In2Te5 (#36) by r²SCAN+D3(BJ) → ΔE_f -0.31 eV atom⁻¹ [experimental value: In2Te5 (phase not stated): formation enthalpy = -175.3 kJ/mol, or -0.2596 eV/atom (298.15 K)]
TiO2 (P3221) by GGA-PBEsol → ΔE_f -3.04 eV atom⁻¹ [experimental value: TiO2 (phase not stated): formation enthalpy = -218 kcal/mol (291 K, crystalline)]
Bi3SbSe3Te3 (#8), free-standing 2D crystal, 1 layer thick by r²SCAN+D3(BJ) → ΔE_f -0.25 eV atom⁻¹
Y2Sc2InN5 (#160) by DFT-LDA (remark: doubtful: it includes the strain energy of another functional's geometry) → ΔE_f -1.94 eV atom⁻¹
Pt6CoNiSi8 (#8) by r²SCAN (remark: doubtful: it includes the strain energy of another functional's geometry) → ΔE_f -0.64 eV atom⁻¹
Li2TiMoO6 (#146) by revPBE (remark: doubtful: it includes the strain energy of another functional's geometry) → ΔE_f -2.20 eV atom⁻¹
K2H6SnO6 (#148) by DFT-LDA (remark: doubtful: it includes the strain energy of another functional's geometry) → ΔE_f -1.61 eV atom⁻¹
Ge2SnSiO8 (#2) by MACE-MPA-0 (machine-learned potential) → ΔE_f -1.98 eV atom⁻¹
W3S4Se2 (Cm), sheet, 1 layer by PET-OMAD-S+D3(BJ) (machine-learned potential) → ΔE_f -0.71 eV atom⁻¹
WGeSi (#8) by DFT-LDA (remark: doubtful: it includes the strain energy of another functional's geometry) → ΔE_f -0.20 eV atom⁻¹
In3GaS6 (R3) by PET-OMat-S (machine-learned potential) → ΔE_f -0.50 eV atom⁻¹
WVSe4, free-standing 2D crystal by GGA-PBEsol → ΔE_f -0.62 eV atom⁻¹
RbNaTiO3 (C2/c) by DFT-LDA (remark: doubtful: it includes the strain energy of another functional's geometry) → ΔE_f -2.71 eV atom⁻¹
NaLiTaNbO6 (#146) by GGA-PBE → ΔE_f -2.62 eV atom⁻¹
YInGe2O7 (#5) by GGA-PBEsol (remark: doubtful: it includes the strain energy of another functional's geometry) → ΔE_f -2.16 eV atom⁻¹
InAlNSb (R3m) by PET-MAD-S 1.6 (machine-learned potential) → ΔE_f -0.10 eV atom⁻¹